Simulation summary

| Compound | Space group | System | Theory | Remark | Result |
|---|---|---|---|---|---|
| Si(001)-(2×1):H surface | - | band of the Sn-H stretch of SnH bonded to three Si (one mode per cell) at the reacting site before the step H* + H* → H2(g) (at neighbouring atoms of two dimers in one row (Si-H and Sn-H)), 2.4 nm² cell | DFT-PBEsol | - | band position (harmonic approximation) 1820 cm-1 |
| GaN | - | Sn–F defect pair (Sn$_{Ga}$–F$_{i}$), charge +1, C1 symmetry, local vibrational mode: the highest of 3, mostly of atoms other than the defect's F | RPBE at r2SCAN's lattice | may lie within the host's longitudinal optical band | harmonic wavenumber ν̃ 745 cm-1 |
| NH$_2$/NH-terminated β-Si$_3$N$_4$(0001) (6.0 NH$_2$ nm⁻², 6.0 NH nm⁻²) | - | band of the bend of NH bonded to two Si (the highest in wavenumber of 4 such; one mode per cell) at the reacting site after the step N-H* + SiCl4 → N-SiCl3* + HCl, 1.5 nm² cell | r2SCAN+rVV10 | such values missed their lab check in r2SCAN+rVV10; the product may have lower forms | band position (harmonic approximation) 1289 cm-1 |
| ordered Hf$_{0.5}$Zr$_{0.5}$O$_2$ | #7 | Si–Ta defect pair (Si$_{Hf}$–Ta$_{Hf}$), polar orthorhombic phase, Hf and Zr in alternate (001) planes, charge +1, C1 symmetry, local vibrational mode: the 2nd highest of 3, mostly of atoms other than the defect's Si | RPBE at r2SCAN's lattice | its lab check passed, but had no case like this | harmonic wavenumber ν̃ 837 cm-1 |
| InP | - | Be replacing In, charge -1, Td symmetry, local vibrational mode: the highest of 2, 3-fold degenerate | HSE06 at r2SCAN's lattice | - | ω$_{harm}$ (64-site cell, 1 k-point) 454 cm-1 |
| O/Ir(111) at θ = 1/4 ML, fcc hollow sites, (2×2) | - | band of the Pt-C stretch of CH3 bonded to Pt (2 modes per cell) at the reacting site after the step Pt(MeCp)Me3 → C9H15Pt* + H* (Pt(MeCp)Me3 dissociates at a C-H bond of the ring's methyl), 1.0 nm² cell | DFT-PBEsol | such values missed their lab check in r2SCAN+rVV10; the product may have lower forms | harmonic freq. (intensity-weighted avg.) 567 cm-1 |
| Q³ α-cristobalite SiO$_2$(101) surface (4.9 SiOH nm⁻²) | - | band of the Si-O stretch of O bonded to Hf and Si (mixed with the Hf-O stretch of O bonded to Hf and Si; one mode per cell) at the reacting site after the step O-HfCl3* + O → O-HfOCl2* + Cl (earlier: HfCl4 binds at O-H and loses Cl as HCl), 1.6 nm² cell | DFT-PBEsol | such values missed their lab check in r2SCAN+rVV10; the product may have lower forms | band position (harmonic approximation) 981 cm-1 |
| OH-terminated amorphous InGaZnO$_4$ (6.9 OH nm⁻²) | - | band of the O-H stretch of OH bonded to Ga (one mode per cell) at the reacting site after the step O-H* + AlMe3 → O-AlMe2* + CH4, 1.2 nm² cell | DFT-PBEsol | such values missed their lab check in r2SCAN+rVV10; one small patch, and a learned potential made the glass; the product may have lower forms | band position (harmonic approximation) 3701 cm-1 |
| o-HfO$_2$ | #29 | Mg–Si defect pair (Mg$_{Hf}$–Si$_{Hf}$), charge -2, C1 symmetry, local vibrational mode: the 2nd highest of 2, mainly a stretch of O-Si | RPBE at r2SCAN's lattice | its lab check passed, but had no case like this; the structure may be metastable in r2SCAN; may lie within the host's longitudinal optical band | harmonic wavenumber ν̃ 803 cm-1 |
| AlAs | - | vacancy–H defect pair (Va$_{As}$–H$_{i}$), charge +2, C3v symmetry, local vibrational mode: the highest of 3, mainly a stretch of Al-H | RPBE at r2SCAN's lattice | - | ω$_{harm}$ (64-site cell, 1 k-point) 1455 cm-1 |
| bare Rh(111) | - | band of the symmetric C-H stretch of CH3 bonded to Al (one mode per cell) at the reacting site after the step AlMe3 → AlMe2* + Me*, 1.0 nm² cell | rev-vdW-DF2 | such values missed their lab check in r2SCAN+rVV10; the product may have lower forms | band position (harmonic approximation) 2928 cm-1 |
| A-La$_2$O$_3$ | - | Hf–O defect pair (Hf$_{La}$–O$_{i}$), charge -1, C3 but nearly C3v symmetry, local vibrational mode: the 2nd highest of 4, mostly of atoms other than the defect's O | DFT (r2SCAN) | its lab check passed, but had no case like this; the structure may be metastable in r2SCAN | harmonic wavenumber ν̃ 630 cm-1; harmonic vibrational frequency with ¹⁸O substituted for ¹⁶O at the defect O atom 629 cm-1 |
| uncovered (0001) face of ruthenium | - | band of the bend of CH bonded to two C and Co (mixed with the skeletal bend at CH bonded to two C and Co; the 6th highest in wavenumber of 6 such; 5 modes per cell) at the reacting site after the step CoCp(CO)2 → Co(C5H5)(CO)* + CO*, 1.0 nm² cell | rev-vdW-DF2 | such values missed their lab check in r2SCAN+rVV10; the product may have lower forms | harmonic freq. (intensity-weighted avg.) 813 cm-1 |
| hydroxylated α-Al2O3(0001), with 15.3 bridging OH per nm² | - | band of the O-H stretch of weakly hydrogen-bonded OH bonded to two Al (3 modes per cell) at the reacting site after the step O-H* + HfBr4 → O-HfBr3* + HBr, 1.4 nm² cell | r2SCAN+rVV10 | such values missed their lab check in r2SCAN+rVV10; the product may have lower forms | harmonic freq. (intensity-weighted avg.) 3693 cm-1; ω$_{harm}$ (D in place of H) 2690 cm-1 |
| zircon-type HfSiO$_4$ | - | B–Ti defect pair (B$_{Si}$–Ti$_{Hf}$), charge -1, C2v symmetry, local vibrational mode: the highest of 4, in a phonon gap | RPBE at r2SCAN's lattice | its lab check passed, but had no case like this | harmonic wavenumber ν̃ 832 cm-1 |
| otherwise H-covered Ge(001)-2×1 whose top layer is Si | - | loss peak (mostly the Si-H stretch of SiH2 bonded to two Ge; the lower in wavenumber of 2 such) in the infrared difference spectrum (after less before, reacting groups only, field normal to the surface, 20 cm-1 line width) of the step Cl* + H* → HCl(g) (with both atoms from the first of two neighbouring top atoms that aren't dimerised (SiH-Cl and SiH-H); each site atom also has an outer H), 2.6 nm² cell | r2SCAN+rVV10 | the product may have lower forms | band position (harmonic approximation) 2145 cm-1 |
| GaAs | - | N–vacancy defect pair (N$_{As}$–Va$_{Ga}$), charge -3, C3v symmetry, local vibrational mode: the highest of 2, 2-fold degenerate | HSE06 at r2SCAN's lattice | - | ω$_{harm}$ (64-site cell, 1 k-point) 619 cm-1 |
| AlN(10-10), with one NH2 on each top Al and one H on each top N | - | band of the Al-N stretch of NH2 bonded to Al and Mo (mixed with the wag of NH2 bonded to Al; 2 modes per cell) at the reacting site after the step N-H* + MoO2Cl2 → N-MoO2Cl* + HCl, 0.9 nm² cell | r2SCAN+rVV10 | the product may have lower forms; less sure, as it couples to atoms that were held | harmonic freq. (intensity-weighted avg.) 637 cm-1 |
| CuAu-type In$_{0.5}$Ga$_{0.5}$As | - | Si–H defect pair (Si$_{In}$–H$_{i}$), In and Ga in alternate (001) planes (the real alloy is mostly random), charge 0, Cs symmetry, local vibrational mode: the 2nd highest of 5, a bend or wag of H across its bond to Si | PBEsol at r2SCAN's lattice | - | ω$_{harm}$ (64-site cell, 1 k-point) 830 cm-1 |
| beta-Ga$_2$O$_3$ | #12 | Mg–Si defect pair (Mg$_{Ga}$–Si$_{Ga}$), charge 0, at a 6-fold site of Ga and a 4-fold site of Ga, C1 symmetry, local vibrational mode: the highest of 4, mainly a stretch of O-Si | RPBE at r2SCAN's lattice | its lab check passed, but had no case like this | harmonic wavenumber ν̃ 915 cm-1 |
| ZnTe | - | Cl–P defect pair (Cl$_{Te}$–P$_{Te}$), charge 0, Cs symmetry, local vibrational mode: the highest of 9, mainly a stretch of Zn-P | RPBE at r2SCAN's lattice | - | ω$_{harm}$ (64-site cell, 1 k-point) 369 cm-1 |
| 4H-SiC | #186 | Ga–Mg defect pair (Ga$_{Si}$–Mg$_{Si}$), 4H polytype, charge 0, Cs symmetry, local vibrational mode: the 3rd highest of 3, mostly of atoms other than the defect's Mg, in a phonon gap | PBEsol at r2SCAN's lattice | its lab check passed, but had no case like this | harmonic wavenumber ν̃ 636 cm-1 |
| zinc-blende ZnS | F-43m | Al on Zn's site next to Na on Zn's site, charge 0, Cs symmetry, local vibrational mode: the 3rd highest of 5 found about its light atoms | PBEsol at r2SCAN's lattice | the defect has a further local mode, which wasn't calculated | ω$_{harm}$ (64-site cell, 1 k-point) 407 cm-1 |
| c-BN | - | O–H defect pair (O$_{N}$–H$_{i}$), charge 0, C3v symmetry, local vibrational mode: the 2nd highest of 2, a bend or wag of H across its bond to B, 2-fold degenerate | DFT (r2SCAN) | - | harmonic wavenumber ν̃ 1899 cm-1; harmonic mode frequency computed with fewer finite displacements for comparison across exchange-correlation functionals 1904 cm-1; harmonic frequency with the defect's H replaced by D 1395 cm-1 |